First-principles data

## a single Zr adatom at an A step (with a square microfacet) of Ir(111)
r²SCAN+rVV10 results
remark: this method missed its lab check on barriers
energy barrier for adatom hops across the upper terrace: 0.393 eV
energy barrier for hops parallel to the step, at its lower edge: 0.595 eV
E_a for step descent by hopping (initial state at the upper step edge): 0.817 eV
additional step-edge barrier for hopping down, taken as descent saddle energy minus terrace saddle energy: 0.660 eV
energy barrier for an adatom at the upper step edge to descend by exchange with a step-edge atom: 0.786 eV
ΔE_ES for the exchange mechanism, E_TS(descent) − E_TS(terrace): 0.630 eV

## α-Al₂O₃ (#167), magnesium–copper complex (Mg_Al–Cuᵢ), charge +1, spin 1/2, about C1 symmetry, nucleus: Cu with 6 O at 1.94 to 2.09 Å, 1 Mg at 2.20 Å and 1 Al at 2.26 Å, part of the defect and with the most spin
r²SCAN on HSE06 geometries results
remark: not checked against measurements
⁶³Cu quadrupole coupling constant C_Q: 110 MHz

## alpha-BeO, fluorine–vacancy complex (F_O–V_Be), most stable geometry for each charge state
HSE results
remark: not checked against measurements
relaxation volume in charge state 0: 2.9 Å³
dE_f/dε for biaxial strain in the (001) plane, tension positive, q = 0: -56 meV/%
dE_f/dε for uniaxial stress ∥ [100] (ε > 0 in tension, q = 0, min. over orientations): -38 meV/%
highest slope of formation energy vs. tensile strain among defect orientations, uniaxial stress along [100], charge 0: -5 meV/%

## β-Si₃N₄(0001) (6.0 NH₂/nm², 6.0 NH/nm²), surface N atom (bonded to 2 Si, and to Hf of the adsorbate; 1.5 Å below the adsorbate-free surface's top heavy atom) beside the adsorbed product of the step Hf-N-H* + Si2Cl6 → Hf-N-Si(SiCl3)Cl2* + HCl (earlier: HfCl4 binds at N-H and loses Cl as HCl, then NH3 replaces the grafted group's Cl with NH2, releasing HCl (three times); SiCl3 = trichlorosilyl), adsorbate coverage of 0.67 per nm²
PBEsol ΔSCF on r²SCAN+rVV10 geometries results
remark: its lab check passed, but had no case like this; the product may have lower forms
N 1s binding energy (referenced to the vacuum level of the adsorbate-free surface, calibrated to one measured line): 399.87 eV
ΔE_B(N 1s) relative to the substrate line: -0.68 eV

## SiO₂/Al₀.₂₅Ga₀.₇₅N (polar faces), Al atom (bonded to 4 N at 1.79 to 1.90 Å; 1.8 Å from the defect's centre; 1.5 Å into the Al0.25Ga0.75N from the interface at the N face (000-1) of Al0.25Ga0.75N) at an N dangling bond (backed by two Ga and one Al) (charge -1; 1.0 Å into the Al0.25Ga0.75N from the interface at the N face (000-1) of Al0.25Ga0.75N) in a stack
HSE06 ΔSCF results
remark: atoms' shifts narrowly missed their lab check; one small model of the interface; the frozen core made Al's shifts 12% off in test molecules
Al 2p XPS peak shift towards higher binding energy from the mean peak position inside defect-free Al₀.₂₅Ga₀.₇₅N: -1.25 eV

## gas-phase dissociation InCl2(hmds)⁻ → InCl(hmds)⁻ + Cl, hmds: bis(trimethylsilyl)amido
ωB97M-V//ωB97X-D3(BJ) results
remark: not checked against measurements
fragmentation energy at 0 K: 2.92 eV

## amorphous Ga-Zn oxide (Ga:Zn = 1:5), O atom (bonded to 1 Ga and 3 Zn; 2.95 Å from the defect) at an O vacancy (charge +2; the missing O was bonded to 1 Ga and 3 Zn; nearest metals Zn at 2.3 Å, Zn at 2.4 Å, Zn at 2.5 Å, Ga at 3.1 Å and Zn at 3.4 Å)
r²SCAN results
remark: not checked against measurements; a learned potential made the glass; includes a lasting rearrangement of the glass; without the cell's charged background, about 0.2 eV higher per unit of positive charge; with the core hole its sign may differ
initial-state O 1s core-level binding energy shift relative to the O average in the defect-free film: 0.45 eV
initial-state O 1s core-level shift (CLS) from the same atom's binding energy in the pristine structure: 0.26 eV

## hydroxylated h-La₂O₃(0001) with 10.0 OH nm⁻², C atom (bonded to 3 H and C; one of 2 alike) of intact adsorbed iPrOH, adsorbate coverage of 0.83 per nm²
PBEsol ΔSCF on r²SCAN+rVV10 geometries results
remark: not checked against measurements; one of several forms of this termination; the surface is metastable, as it has a lower form; a little less sure, as it converged slowly
C 1s XPS binding-energy shift relative to C bonded to 3 H and C in gaseous propan-2-ol, mean over 2 such atoms: -1.59 eV

## AlH(CH3)2 adsorbed on Al-terminated RuAl(100) precovered with 1.9 dmbd per nm², 1.61 nm² cell, dmbd: 2,3-dimethylbutadiene
optB88-vdW//rev-vdW-DF2 results
remark: the same calculation in rev-vdW-DF2 missed its lab check on clean surfaces
E_ads (negative if bound): -1.80 eV

## the reaction Ta(N(CH3)2)4(NH2)* → Ta(N(CH3)2)3(NH2)* + N(CH3)2* on N-terminated ε-TaN(10-11)
r²SCAN+rVV10//rev-vdW-DF2 results
remark: this method puts whole depositions too far uphill
surface reaction energy ΔE, each adsorbate in its own cell: -2.41 eV

## α-cristobalite SiO2(101) with 4.9 F per nm², etch step (*O)SiF3 + F(g) → *O• + SiF4(g) (F• breaking the last Si-O back bond, from the Si side; once the site has reacted with 2 HF), 1.63 nm² cell
r²SCAN+rVV10 results
remark: not checked against measurements
E_ads of the reactant prior to reaction (more negative = stronger binding): -0.23 eV
E_rxn, isolated reactants to isolated products: -0.72 eV
reaction energy from the separated reactants to the adsorbed products, before desorption: -1.14 eV
energy change on desorption of the gaseous product: 0.41 eV

## gas-phase oxidative addition of PH₃ to Ru(C₆H₆) to form RuH(C₆H₆)(PH₂)
ωB97X-D3(BJ) results
r_P–H (broken bond, product geometry): 2.33 Å
Mayer bond order of the broken P-H bond in the product: 0.13
Ru–P internuclear separation for the product's new bond: 2.13 Å
MBO of the newly formed Ru–P bond in the product: 1.48
Ru–H internuclear separation for the product's new bond: 1.61 Å
MBO of the newly formed Ru–H bond in the product: 0.81

## amorphous In-Ga-Zn oxide (In:Ga:Zn = 10:1:1), O atom (bonded to 4 In; 2.90 Å from the defect) at an O vacancy (charge +2; the missing O was bonded to 4 In; nearest metals In at 2.3 Å, In at 2.5 Å, In at 2.5 Å, In at 3.1 Å and In at 3.6 Å)
LAK on r²SCAN geometries results
remark: such values missed their lab check; a learned potential made the glass
¹⁷O quadrupole coupling constant (C_Q): -4.15 MHz

## transition state of the gas-phase abstraction Ru(CH2CHCHCH2)(PhEt) + Br → Ru(cyclo[C(CHCH3)CHCHCHCHCH])(CH2CHCHCH2) + HBr, doublet path; PhEt: ethylbenzene
ωB97X-D3(BJ) results
magnitude of the imaginary wavenumber: 534 1/cm
Hirshfeld charge of the first reactant fragment: 0.26 e
summed atomic spin populations Σρ_spin of the reactant 1 fragment: 0.88

## bare AlN(10-10) surface, N atom (bonded to N and O) of intact adsorbed N2O, adsorbate coverage of 1.08 per nm²
r²SCAN on r²SCAN+rVV10 geometries results
remark: less sure, as electrons probably drifted into a level that the hole pulls down
q_Bader(N) with the core hole (hole charge included): -0.16 e
adsorbate's uptake of Bader electrons in response to core ionisation (overstates the charge transfer): 0.48

## In-Zn-O in the amorphous phase (In:Zn at. ratio 2:1), In atom (bonded to 5 O; to 6 O without the defect; 3.89 Å from the defect) at interstitial H (charge +1; as a hydroxyl; nearest metals Zn at 2.5 Å, In at 2.6 Å, In at 2.6 Å, Zn at 2.7 Å and In at 2.8 Å)
r²SCAN results
remark: such values missed their lab check, which had only other elements; a learned potential made the glass
¹¹⁵In NMR quadrupolar coupling parameter C_Q: 165 MHz
EFG tensor asymmetry: 0.88

## HI(ads) on Ru(0001) precovered with cyclopentadienyl (Cp) groups at 1.9 per nm², periodic surface cell of 1.59 square nanometres
RPBE//rev-vdW-DF2 results
remark: the same calculation in rev-vdW-DF2 missed its lab check on clean surfaces
E_ads (negative if bound): 0.08 eV

## Ga-Zn-O in the amorphous phase (Ga:Zn at. ratio 1:1), Zn atom (bonded to 3 O and 1 H; to 4 O without the defect; 2.05 Å from the defect) at an O vacancy holding two H (charge +2; as one H on metal and a hydroxyl; the missing O was bonded to 1 Ga and 2 Zn; nearest metals Ga at 1.7 Å, Zn at 2.1 Å, Zn at 2.1 Å, Zn at 2.9 Å and Zn at 3.8 Å)
r²SCAN results
remark: not checked against measurements; a learned potential made the glass; without the cell's charged background, about 0.2 eV higher per unit of positive charge; with the core hole its sign may differ
initial-state Zn 1s core-level binding energy shift relative to the Zn average in the defect-free film: 0.60 eV
initial-state Zn 1s core-level shift (CLS) from the same atom's binding energy in the pristine structure: 1.41 eV

## rhombohedral AlLaO₃, hafnium–vacancy complex (Hf_Al–V_Al), q = -2
r²SCAN results
remark: such values missed their lab check, which had only other elements
initial-state ΔBE(La 3d) vs. defect-free crystal (single atom at r = 2.6 Å from defect center): -0.23 eV
initial-state Al 2p core-level shift (CLS) in binding energy vs. pristine bulk, mean over 3 atoms 4.3 Å from the defect centre: -0.46 eV
initial-state ΔE_B(La 3d) w.r.t. perfect crystal (avg. of 2 atoms at r = 4.5 Å from defect center, lower-valued of 2 site types at this r): -0.32 eV
initial-state ΔE_B(La 3d) w.r.t. perfect crystal (one atom at r = 4.5 Å from defect center, higher-valued of 2 site types at this r): -0.25 eV

## F⁻-induced scission of the Y–O bond of Y(OH)₂(H₂O)-OSi(OH)₃ (a model cluster for Y silicate) in water, 1 M etchant, 3 more waters treated explicitly, bond from the metal to the incoming group forms first
LC-ωPBE-D3(BJ)/SMD//B3LYP-D4 results
remark: this method missed its lab check; the metal has fewer neighbors than in many solids, so may react far more easily than its film; the metal may hold too few waters; ωB97M-V's barriers on metals are below measured ones; forms with a further bridge, which can be much lower, were left out
common logarithm of the transition-state theory (TST) rate per bond per second in 1 molar etchant at 25 °C: 6.9

## Ge-N bond-breaking reaction in wet etching of an oxidized germanium nitride surface (modeled as the cluster GeF₃-NHGe(OH)₃) by aqueous HF₂⁻, 3 additional explicit H₂O, etchant at 1 mol L⁻¹, associative reaction path
B3LYP-D4/C-PCM results
remark: this method missed its lab check
ΔG(lower → upper point) at T = 25 °C using the barrier-determining pair from ωB97M-V: 51.9 kJ mol⁻¹

## cubic Al₂Pt (#225), unsupported 3.15-nm-thick nanosheet with (100) faces, made, 21-atomic-layer slab, Al termination on both surfaces, 300 K, current ∥ [001]
PBEsol + non-self-consistent spin-orbit coupling on rescaled r²SCAN geometries results
remark: not checked against measurements
G_ball/W (ΔE_F = -0.2 eV): 30.6 G₀/nm
G_ball/W (ΔE_F = -0.1 eV): 28.8 G₀/nm
G_ball/W (ΔE_F = +0.1 eV): 27.6 G₀/nm
G_ball/W (ΔE_F = +0.2 eV): 28.6 G₀/nm

## baddeleyite-type HfO₂, lutetium–tin complex (Lu_Hf–Sn_Hf), q = -1
r²SCAN results
Bader atomic charge at a single O site (distance to defect centre: 0.7 Å): -1.31 e
Bader atomic charge at a single O site (distance to defect centre: 2.3 Å): -1.31 e
Bader atomic charge at a single O site (distance to defect centre: 2.4 Å): -1.30 e
Bader atomic charge at a single O site (distance to defect centre: 2.5 Å): -1.37 e
Bader atomic charge at a single Hf site (distance to defect centre: 2.8 Å): 2.65 e
O Bader charge averaged over 2 atoms located 3.0 Å from the center of the defect: -1.33 e

## ZrO₂:(Gd,F) in the polar Pca2₁ phase, 12.5% cation-site Gd and 6.25% anion-site F, unstressed, one Zr₂₈Gd₄O₆₀F₄ SQS, uniform polarization inversion, SA-type oxygen displacement across the cation planes, Pbcm structure on the path
GGA-PBEsol results
remark: not checked against measurements
ferroelectric switching barrier: 127.4 meV per formula unit
relative energy of the reversed state (initial state = 0, dopants not redistributed): 4.0 meV per formula unit
½ΔP on switching, c-axis component: 63.2 μC cm⁻²